According to GAM, AlV4C2 in Cmcm has a DOS near EF (about ±0.4 eV) of 0.667 states/eV per atom.
According to PET-MAD-S 1.6 (machine-learned potential), ZnRhTi in P-3m1 has a Hill-averaged shear modulus GH of 38.69 GPa, a polycrystalline Young's modulus (Hill) of 107.2 GPa, a C11 of 249.7 GPa, a C12 of 114.0 GPa, a C13 of 110.0 GPa and a C33 of 241.6 GPa.
At the PBEsol level, the (100) face of BaLi2As2 in I4/mmm (13.5 Å thick film) shows an electron affinity (EA) of 2.8 eV.
According to r2SCAN, the (100) face of Ag2BaBSe4 in I-42m (13.6 Å thick film) has a DOS near EF (about ±0.2 eV) of 0.386 states/eV per atom.
According to rev-vdW-DF2, a Cl-for-S substitution (Cl_S) (site 1 of 3) in Hf2S3Se in P3m1 (substitution level 1/12) has a calculated ε(lowest unoccupied) − ε(highest occupied) of 0.000 eV.
At the HSE06 level, a neutral Mo monovacancy (V_Mo) (site 2 of 4) in Mo7W5 in P2/m (24-atom cell, W-rich growth conditions) (remark: doubtful: it includes the strain energy of another functional's geometry) shows an E_form of 4.0 eV.
According to r2SCAN+D3(BJ), a Ti-for-Bi substitution (Ti_Bi) (site 2 of 3) in InBi3Se6 in Cm (substitution level 1/9) has a total magnetic moment per cell of 1 Bohr magnetons and a largest local magnetic moment (spin contribution) of 0.905 Bohr magnetons.
According to HSE06, the (101) face of MoLu2O6 in I-42m (11.6 Å thick film) has a calculated direct band gap of 4.784 eV.